Simulation summary

According to HSE06 on r2SCAN geometries, an O atom (bonded to 2 In, 1 Ga and 1 Zn; 3.69 Å from the defect) at interstitial H (charge -1; as a hydroxyl; nearest metals Zn at 2.4 Å, Ga at 2.7 Å, In at 2.8 Å, In at 2.9 Å and Zn at 3.3 Å) in amorphous InGaZnO₄ (remark: such values missed their lab check; a learned potential made the glass; metals trap two of the electrons, and in HSE06 such forms are almost never as stable as charge +1; includes a lasting rearrangement of the glass) has a quadrupole coupling C_Q of ¹⁷O of -3.53 MHz.